{"compound": "wet-etch reaction in which liquid water breaks the Ge-Ge bond of germanium modeled as a Ge(OH)F2-GeH3 cluster", "system": "microsolvated by 3 additional waters, in pure water, direct adduct-free channel, not the lowest channel located", "method": "ωB97M-V/SMD//B3LYP-D4", "remark": "this method missed its lab check; ωB97M-V's barriers for Ge and SiGe are far above those from measured etch rates", "Gibbs free energy of activation ΔG‡ at 25 °C for the greatest climb from the reactants or any previously reached minimum [kJ mol⁻¹]": 181.3}